Simulation summary

When Cd4SeTe3 (space group P3m1) (on the lattice of Cd4STe3) is calculated with HSE12, the computed band gap is 1.55 eV.
When LaSH (space group P-6m2) (at 3 GPa) is calculated with r2SCAN meta-GGA, the computed band gap is 2.44 eV.
When tetragonal AsIr2Pd2Sb (space group #99) is calculated with DFT (PBEsol), the computed band gap is 0.00 eV.
When monoclinic S8V5 (space group #12) is calculated with HSE06 hybrid DFT, the computed band gap is 0.84 eV.
We ran HSE06+D3 on rhombohedral C4F6 (space group #166) (at 1.5 GPa) and found that its computed band gap is 7.61 eV.
When cubic Au3V (space group #221) (spins up-up-down-down) is calculated with PBEsol+SOC, the computed band gap is 0.00 eV.
When SnGePb8 (space group Imm2) is calculated with HSE06 hybrid DFT, the computed band gap is 0.00 eV.
We ran OFR2 on tetragonal B2Co2LaN3Y2 (space group #139) and found that its computed band gap is 0.00 eV.
We ran HSE06 hybrid DFT on FeAu3Cu (space group C2/c) and found that its computed band gap is 0.00 eV.
When rhombohedral In5N2P2Sb (space group #160) (at 1 GPa) is calculated with HSE06 hybrid DFT, the computed band gap is 0.00 eV.
When trigonal S4Se2TiZr2 (space group #156) (+3% uniaxial strain along [11-20]) is calculated with HSE06+D3, the computed band gap is 0.69 eV.
When orthorhombic BC3Nb3 (space group #44) is calculated with HSE06 hybrid DFT, the computed band gap is 0.00 eV.